DFT results

PbSi3C3Sn (Pm), +2% biaxial strain in the (001) plane, other dimensions held by DFT (r2SCAN) → density of states within about 0.2 eV of the Fermi level 0.289 states/eV per atom, energy relative to the unstrained cell 9.956 meV/atom, mean in-plane stress, positive in tension 4.722 GPa
Al1 Ta1 (Cmcm, #63) by WC → density of states within about 0.2 eV of the Fermi level 0.475 states/eV per atom
In1 S2 Ta1 (P6̄m2, #187), uniaxial strain ε = +2.4% along [0001] by DFT (r2SCAN) → density of states within about 0.2 eV of the Fermi level 0.371 states/eV per atom, mean Fermi velocity 5.356 10⁵ m/s, Drude plasma energy (mean over directions) 3.965 eV, Drude plasma energy (in the basal plane) 4.375 eV, Drude plasma energy (along c) 2.980 eV, resistivity times mean free path, ρλ (mean over directions) 20.45 10⁻¹⁶ Ω m²
Ag1 Ba2 O3 (Immm, #71) by GAM → density of states within about 0.2 eV of the Fermi level 0.138 states/eV per atom